Computed values

Within HSE06 hybrid DFT, SnZrTe4 (Cmc21) is found to have a calculated band gap Eg of 0.63 eV.

Within rVV10, Ga_{Sn} (next to 6 S) in SnWS3Se (Pmm2) (doped with 12.5% gallium) (remark: doubtful: the k-mesh, or the interpolation on it, may be too coarse) is found to have a lattice constant a of 3.413 Å, a unit cell dimension b of 11.01 Å, a length of lattice vector c of 7.015 Å, an average distance from the impurity site to the 6 nearest atoms of 2.879 Å and a relative change in volume per atom of -1.060 %.